Simulation summary

ZrYAs (P4/nmm, No. 129), phosphorus replacing arsenic, 1 in 8
functional: hybrid DFT (HSE06)
substitution energy: -0.1 eV

Sn3Cu4AgNi4 (Cm, No. 8), gallium replacing tin (next to 2 Ag, 6 Cu and 4 Ni), 1 in 9
functional: hybrid DFT (HSE06)
substitution energy: -0.4 eV

AlCo2Si2 (P-3m1, No. 164), indium replacing cobalt, 1 in 12
functional: DFT-PBEsol
substitution energy: 4.1 eV

NbAs2 (niobium diarsenide) (C2/m, No. 12), gallium replacing arsenic (8-fold site), 1 in 24
functional: PET-OMAD-S (machine-learned potential)
substitution energy: 1.2 eV

Nb2Si3C5 (P3m1, No. 156), germanium replacing carbon (site 3 of 5), 1 in 20
functional: BEEF-vdW
substitution energy: 2.8 eV

HgCd2Mg3S6 (Cm, No. 8), copper replacing cadmium (site 2 of 2), 1 in 6
functional: DFT-PBEsol
substitution energy: 1.7 eV

NbTa2CrC4 (R3m, No. 160), hafnium replacing niobium, 1 in 4
functional: PET-OMat-S (machine-learned potential)
substitution energy: -1.1 eV

Bi6In8Mg (R-3, No. 148), antimony replacing bismuth, 1 in 12
functional: MACE-MPA-0 (machine-learned potential)
substitution energy: -0.1 eV

In8Te3Se3S2 (Pm, No. 6), zinc replacing indium (site 7 of 8), 1 in 16
functional: r²SCAN+D3(BJ)
substitution energy: 0.8 eV

Si7C (Pm, No. 6), arsenic replacing silicon (site 2 of 7), 1 in 28
functional: r²SCAN+SOC
substitution energy: 0.7 eV

SnNiCuAg (Ama2, No. 40), gold replacing copper, 1 in 8
functional: vdW-DF-cx
remark: doubtful: it includes the strain energy of another functional's geometry
substitution energy: 0.1 eV

MoNb5 (P4/mmm, No. 123), titanium replacing niobium (site 1 of 3), 1 in 20
functional: DFT-PBEsol
substitution energy: 0.2 eV